First-principles data

ZnCdO2 in P-4m2, no. 115, +2.4% biaxial strain in (001), no Poisson relaxation by DFT (PBEsol) -> mean distance to the nearest neighbour 2.070 Å, shortest distance from O to its first shell of neighbours 2.020 Å, longest distance from O to its first shell of neighbours 2.220 Å